DFT results

PBEsol run on delta2-MoN finished: lowest zone-centre optic mode frequency (negative when imaginary) = 122.1 1/cm
PET-MAD-S 1.6 (machine-learned potential) run on KSn2AsBr2 (P-6m2, #187), applied [0001]–[11-20] shear of +1.2% finished: lowest zone-centre optic mode frequency (negative when imaginary) = 45.01 1/cm
LDA run on tetragonal perovskite PbTiO3 finished: lowest zone-centre optic mode frequency (negative when imaginary) = 78.74 1/cm
vdW-DF run on ordered HgS0.5Se0.5 (P3m1, #156), uniaxial [0001] strain of -1% finished: lowest zone-centre optic mode frequency (negative when imaginary) = 21.69 1/cm
PBEsol run on cubic perovskite SrTiO3, (001) plane strained biaxially by +3%, remaining dimensions unchanged finished: lowest zone-centre optic mode frequency (negative when imaginary) = -227.8 1/cm, mean high-frequency relative permittivity = 6.478 [expt.: unstrained SrTiO3 (Pm-3m): electronic permittivity = 6.1 (from refractive index squared)]
PET-OMat-S+D3(BJ) (machine-learned potential) run on CuPt-ordered InGaP2 (R3m) finished: lowest zone-centre optic mode frequency (negative when imaginary) = 53.37 1/cm
PBEsol run on α-WO3 (P4/ncc, #130) finished: lowest zone-centre optic mode frequency (negative when imaginary) = -123.7 1/cm
SevenNet-0 (machine-learned potential) run on ZrSnGe2O8 (P2/m, #10) finished: lowest zone-centre optic mode frequency (negative when imaginary) = 109.4 1/cm